Computed values

Task: estimate the BEEF-vdW result for Ni₃Ir₇ in C2/m, #12 (remark: doubtful).
Answer: total magnetic moment per atom 0.2 μB/atom